Task: estimate the r²SCAN+rVV10 result for Bi2O2(TeO3) (Aem2, orthorhombic).
Answer: bulk modulus 54 GPa

Q: What does DFT-r2SCAN give for Ti2PtN (Cmcm, orthorhombic)?
A: The bulk modulus is 230 GPa.

Task: estimate the DFT-r2SCAN result for Fe5Pt6Ge (Immm, orthorhombic).
Answer: largest atomic moment 3.31 μB, magnetisation 1.22 T, size of the spin polarisation at Fermi level 58 % and lead of parallel spins over the best other order 32 meV per magnetic atom

Task: estimate the DFT-r2SCAN result for Ru3Si (P4/mmm).
Answer: density 10.59 g/cm³, energy above competing phases 76 meV/atom, cohesive energy 6.14 eV/atom and states at Fermi level 0.61 per eV per atom

Task: estimate the DFT-r2SCAN result for Ge5Se6 (C2/m, monoclinic).
Answer: density 5.54 g/cm³, energy above competing phases 113 meV/atom, cohesive energy 3.29 eV/atom and states at Fermi level 0.38 per eV per atom

Q: What does r²SCAN+rVV10 give for a neutral Ag vacancy in Ag2ZnSnTeSe3 (Cm, monoclinic)?
A: The change of the net moment by a vacancy is 0.00 μB.

Task: estimate the DFT-HSE06 result for Sr3Ga2P4 (C2/c).
Answer: theoretical least direct gap 1.88 eV and theoretical band gap with spin-orbit coupling 1.78 eV

Task: estimate the the study of doping limits (r²SCAN, against HSE06's band edges) result for BaCu2Se2 (Pnma, orthorhombic).
Answer: n-type doping limit below the conduction-band bottom 1.279 eV and p-type doping limit above the valence-band top -0.60 eV